Calculated properties

With PBEsol on rescaled r²SCAN geometries, we obtain for interstitial nitrogen (N_i) in tungsten carbide (WC) in P-6m2, #187 (N kicks out one C and occupies its site, NH3 and H2 partial pressures of 1 bar each, neglecting compound formation) (remark: not checked against measurements) a log10 of the solubility in N atoms per host atom (100 °C) of -62.5, a log10 of the solubility in N atoms per host atom (400 °C) of -34.3 and a log10 of the solubility in N atoms per host atom (800 °C) of -21.1.